DFT results

At the revPBE level, Ga3P2As(010) surface (No. 44) (11.8 Å thick film) shows an electron affinity of 3.9 eV.
According to PBEsol, the (110) surface of zinc-blende GaP (F-43m) (15.4 Å film) has an electron affinity of 4.3 eV. When the (110) surface of GaP (F-43m) is measured, the electron affinity is 3.45 eV (single crystal, (110) face, cleaved surface, approximate preliminary value, photoemission).
At the PBEsol level, Al2SrSi2(11-20) surface (No. 164) (8.4 Å thick film) shows an electron affinity of 3.3 eV.
At the vdW-DF-cx level, an atomically thin sheet of PbBrI (No. 160) (2-layer stack) (remark: doubtful) shows an electron affinity of 3.6 eV.
According to HSE06+D3(BJ), wurtzite ZnSe(10-10) surface (7.0 Å thick film) has an electron affinity of 3.5 eV. In experiments on ZnSe (F-43m), the electron affinity is 4.06 eV.
According to PBE, chalcopyrite SnCdAs2(110) surface (No. 122) (4.3 Å thick film) has an electron affinity of 4.3 eV. When SnCdAs2 (I-42d) is measured, the electron affinity is 4.9 eV.
According to r²SCAN+rVV10, an atomically thin sheet of MoWTe4 (No. 8) (2-layer stack) (remark: doubtful) has an electron affinity of 3.9 eV.
At the PBEsol level, a (100)-cut slab of SiO2 (≈8 Å thick, O → Se substitution at the outermost O sites) shows an electron affinity of 2.4 eV.
At the HSE06@PBE level, an atomically thin sheet of PtSnS2Se2 (No. 10) (2-layer stack) shows an electron affinity of 4.6 eV.
According to HSE03, a (110) film of Mg2Pb (about 10 Å thick, with Sn for the outermost Pb) has an electron affinity of 3.4 eV.
According to HSE06@PBE, an atomically thin sheet of GaIn3TeSe3 (No. 8) (1L) (remark: doubtful) has an electron affinity of 4.2 eV.
At the HSE06 level, an atomically thin sheet of ZrHfS4 shows an electron affinity of 5.1 eV.
At the r2SCAN level, AlSc3N4(11-20) surface (No. 166) (7.7 Å thick film) shows an electron affinity of 2.9 eV.
At the vdW-DF-C09 level, a sheet of MnReS4 (P-1) (2 layers) (remark: doubtful) shows an electron affinity of 5.0 eV.
According to r2SCAN, a sheet of In3Se2S has an electron affinity of 4.1 eV.
At the PBEsol level, zinc-blende SiGe(110) surface (hydrogen-terminated film, 3.9 Å thick) shows an electron affinity of 2.9 eV.